Simulation summary

According to r²SCAN+rVV10, an unsupported (011) nanosheet comprising 8 cationic layers of orthorhombic Pca21-Hf0.5Zr0.5O2 (polar direction c, Hf/Zr/Hf/Zr plane sequence, each surface loses 3 O and gains as many NH per 37 Å² cell) (remark: not checked against measurements; includes the effect of the field from its faces' net charge; the bare film is only metastable; it may have no barrier to the lower form; only metastable) has an energy per O-to-NH exchange on the clean film by reaction with NH3 and loss of H2O (products minus reactants) of 0.983 eV.

According to DFT-HSE06, interstitial C atom in the vicinity of the a-HfO2/a-In3GaZn2O8 interface (0.9 Å into the amorphous In3GaZn2O8 from interface 2, bonded to 3 O at charge +4, bonded to 1 In + 2 O at charge +2) (remark: one site in one model; a metastable level; the glass itself may hold the carrier; includes a wider rearrangement of the stack; not converged with the cell's size; this method missed its lab check) has a Fermi level above the amorphous In3GaZn2O8 VBM at which charge states +3 and +2 have equal formation energy of 1.88 eV, an E_CBM(a-In3GaZn2O8) − ε(+3/+2) of 0.38 eV, a Fermi level above the amorphous HfO2 VBM at which charge states +3 and +2 have equal formation energy of 1.88 eV and an E_CBM(a-HfO2) − ε(+3/+2) of 3.68 eV.

At the r²SCAN with a full core hole level, an O atom (neighbours Ga at 1.79 Å (which has 4 O), Ga at 1.83 Å (4 O), Zn at 2.12 Å (5 O)) in amorphous ternary oxide containing gallium and zinc in a mole ratio of 1 to 5 (quenched structure 5, no defects, broadening of 1 eV, energy axis shifted so the ZnO peak matches experiment) (remark: not checked against measurements; a learned potential made the glass) shows an O K-edge absorption cross section at the 1st of 3 peaks of 0.99 Mb, an O K-edge XANES peak height (absolute cross section, 2nd of 3 peaks) of 0.90 Mb and a peak absorption cross section σ_peak at the oxygen K edge (3rd peak out of 3) of 0.45 Mb.

At the HISS level, interstitial F in amorphous In-Ga-Zn oxide (In:Ga:Zn = 3:1:2) (at a site where it rests at charge -1 as a fluoride ion, with F bonded to In at 2.18 Å, Ga at 2.32 Å, In at 2.34 Å, Zn at 2.50 Å, Fermi level at the conduction band minimum, against ½F2) (remark: a learned potential made the glass; not checked against measurements; one site in one model) shows a formation energy of the defect in the -1 charge state of -3.52 eV.